Crystal & Symmetry & Method & Remark & Result \\
\hline
CoIn3 & P42/mnm & r2SCAN with spin–orbit coupling & The undoped crystal's own electrons and holes change the coefficient by 10 μV/K or more up to 10²¹ per cm³ at 300 K, up to 10²¹ at 600 K and up to 10²¹ at 900 K, and the second set's often at heavier doping and lower temperature too. Those values, of which some even have their sign reversed, hang on the overlap, and on giving electrons and holes the same relaxation time & undoped conductivity over relaxation time (a, 300 K) 92 ×10¹⁸ per Ω m s; undoped conductivity over relaxation time (a, 600 K) 92 ×10¹⁸ per Ω m s; undoped conductivity over relaxation time (a, 900 K) 95 ×10¹⁸ per Ω m s; undoped conductivity over relaxation time (c, 300 K) 110 ×10¹⁸ per Ω m s; undoped conductivity over relaxation time (c, 600 K) 110 ×10¹⁸ per Ω m s; undoped conductivity over relaxation time (c, 900 K) 120 ×10¹⁸ per Ω m s \\
Tl3Sc3PaS8 & R-3m & r2SCAN+rVV10 & - & mean on site force constant (Tl) 25 N/m; mean on site force constant (Sc) 121 N/m; mean on site force constant (Pa) 218 N/m; mean on site force constant (S) 96 N/m \\